Compound & Space group & Theory & Mean distance from the Sc site to its 6 nearest neighbours [Å] \\
\hline
GaSc3N4 (gallium scandium nitride) & C2/m & DFT-r2SCAN & 2.233 \\
Sc2TaNbO8 (scandium tantalum niobium oxide) & P2 & DFT-r2SCAN & 2.124 \\
thortveitite (scandium disilicate) & C2/m & DFT-HSE06 & 2.123 \\
Sc4Sb2Se9 & Cm & r²SCAN+D3(BJ) & 2.728 \\